First-principles data

HBr adsorbed on the (110) facet of tetragonal-phase MoSi2 terminated by molybdenum and silicon; r2SCAN+rVV10//rev-vdW-DF2 (remark: the same calculation in rev-vdW-DF2 missed its lab check on binding energies); harmonic free energy of adsorption at 10 Pa and 200 °C 0.41 eV; harmonic free energy of adsorption at 10 Pa and 300 °C 0.62 eV; harmonic free energy of adsorption at 10 Pa and 400 °C 0.83 eV